Computed values

We ran r2SCAN meta-GGA on monoclinic K5 Nb1 O5 [C2/c] and found that its electron mass (at 23° from the normal to the bc plane) is 0.59 m_e, its electron mass (along b) is 0.60 m_e and its electron mass (at 4° from [10−1]) is 0.66 m_e.
When monoclinic Li2 N4 Pu1 Sr2 [C2/m] is calculated with r2SCAN meta-GGA, the electron mass (along b) is 0.40 m_e.